| Crystal | Symmetry | Case | Method | Remark | Result |
|---|---|---|---|---|---|
| tetragonal zircon BiVO4 | I41/amd | +1.6% uniaxial strain along [100], other dimensions held | HSE06 | - | frequency of the lowest Γ-point optical mode (negative values denote imaginary frequencies) -34.08 cm-1 |
| cubic Sr6SnSiNF | F-43m | - | PBEsol | - | frequency of the lowest Γ-point optical mode (negative values denote imaginary frequencies) -36.78 cm-1 |
| Zn4SSe2Te | I-42m | - | HSE06 | - | computed band gap 2.4 eV |
| tetragonal LiCaN | P4_2/mmc | - | PET-MAD-S 1.6 (machine-learned potential) | without LO-TO splitting | highest-frequency Γ mode without LO–TO splitting 739 cm-1 |
| Sc2In2AlN5 | R-3m | - | SOGGA | - | atomic volume 11 Å3/atom |
| monoclinic GaCl | C2/m | +3.6% shear strain between [100] and [010] | rVV10 | doubtful: it relaxed to a cell whose proportions differ from the given one's by over 8% | frequency of the lowest Γ-point optical mode (negative values denote imaginary frequencies) 50.60 cm-1 |
| Tl2PdHgI6 | C2/m | - | PBEsol | - | atomic volume 37 Å3/atom |
| tetragonal Mo2IrRh | P4/mmm | +1.6% biaxial strain in the (001) plane | MS2 | - | DOS within ~0.2 eV of EF 0.500 states/eV per atom; average vF 7.037 10⁵ m/s; energy relative to the unstrained structure 12.43 meV/atom; average of the two in-plane principal stresses (tension taken as positive) 8.888 GPa |
| monoclinic YScAl2Ge2 | Pm | - | HSE06 | - | DOS within ~0.4 eV of EF 0.258 states/eV per atom; highest phonon frequency at q = 0 for the cell used in the calculation 336.7 cm-1; E_mix (ref. ScAlGe and YAlGe, both Cmcm) 16.77 meV/atom |
| monoclinic InGa2BP4 | Pm | - | HSE06 | - | computed direct gap Eg,dir 1.194 eV |
| tetragonal Sn4GeSe5 | I4 | - | r²SCAN | - | heat of formation -0.3 eV atom⁻¹ |
| monoclinic In2Te5 | C2/m | +1.5% uniaxial strain along [010] | rVV10 | without LO-TO splitting | highest-frequency Γ mode without LO–TO splitting 182 cm-1 |